First-principles data

CuAl₇ in P2/m | PBE+D3(BJ) | DOS within ~0.4 eV of E_F 0.387 states/eV per atom
Pd5CdAs in P4/mmm, Zn substituting for Pd (12-fold site), 20% Zn | revPBE | DOS within ~0.4 eV of E_F 0.350 states/eV per atom